DFT results

crystal & space group & system & method & remark & apparent carrier concentration from the magnitude of the mean Hall coefficient at 295 K [×10²² cm⁻³] & ratio of Hall mobility to mean free path (in nm) at 295 K [cm²/Vs] \\
\hline
ScNiSn & Pnma & r2SCAN structure, axes b < a < c & LAK + Boltzmann transport with a constant mean free path & the same calculation in r2SCAN missed its lab check; so anisotropic that a polycrystal's value can lie far from the mean & 1.74 & 2.00 \\